DFT results

Compound & Space group & Case & Theory & Calculated band gap [eV] \\
\hline
(11-20) CaPtGa surface & P-6m2, hexagonal & 8.6 Å thick layer & DFT-HSE06 & 0.00 \\
ZrFeNiPd3 & R3m, rhombohedral & - & DFT-r2SCAN & 0.00 \\
(101) NbNi4Al5 surface & P4/mmm, tetragonal & 8.4 Å thick layer & DFT-PBEsol & 0.00 \\
Ta4Mo2C5 & C2, monoclinic & - & r²SCAN+rVV10 & 0.00 \\
RbAgHgSe2 & C2/m, monoclinic & - & DFT (LDA) & 0.00 \\
Al3InGe4O14 & R-3m, rhombohedral & - & DFT-HSE06 & 4.03 \\
L21 TiCu2Al & - & - & DFT-r2SCAN & 0.00 \\
ScZrGe & P4/nmm & (001) surface, 15.0 Å film & DFT (LDA) & 0.00 \\
Heusler HfPd2Sn & - & - & DFT-HSE06 & 0.00 \\
(110) V4W3Mn surface & P4/mmm, tetragonal & 4.2 Å thick layer & DFT-PBEsol & 0.00 \\
Hf3ZrCo2 & Pmc2_1, orthorhombic & - & DFT-HSE06 & 0.00 \\
(100) Ba5Sr4 surface & I4/mmm, tetragonal & 14.3 Å thick layer & DFT-r2SCAN & 0.00 \\